r²SCAN gives tetragonal Sr₄Hf₃O₁₀ (strontium hafnium oxide) (I4/mmm) an energy separation ΔE to the next valence band of 0.00 eV.